Task: estimate the DFT-LDA result for La4 P1 Se1 Te2 in P2/m (on the lattice of La4PTe2S).
Answer: density of states N(E) averaged over approximately EF ± 0.2 eV 0.481 states/eV per atom